Calculated properties

| Compound | Space group | System | Theory | Volume per atom [Å^3/atom] |
|---|---|---|---|---|
| HfTi3Si4 | Pmn21 | Pmn21 order with 40% unlike pairs | r2SCAN meta-GGA | 15 |